[DFT-HSE06] LaTe2 (lanthanum ditelluride) (space group C2/m), +1.5% axial strain in the [100] direction: calculated bandgap = 1.0 eV
[DFT-HSE06] Mg2TaIn (space group P4/mmm): calculated bandgap = 0.0 eV
[r²SCAN+D3(BJ)-ATM] PdAlSn (space group F-43m): mean atomic volume = 19 Å³ per atom
[DFT-r2SCAN] GaAl2N3 (space group Cmc21): B0 = 207 GPa
[DFT-r2SCAN] PbBi2TiO6 (space group R3): me* = 0.93 m_e
[DFT-PBEsol] ordered BaTeSe0.5S0.5 (space group P1), under biaxial strain of +2.4% in the (001) plane: mean atomic volume = 36 Å³ per atom
[r²SCAN+rVV10] PbCdS2 (space group Amm2): mean atomic volume = 24 Å³ per atom
[DFT-PBEsol] Sr2In2Al2Te5Se3 (space group P1): E_form = -0.9 eV/atom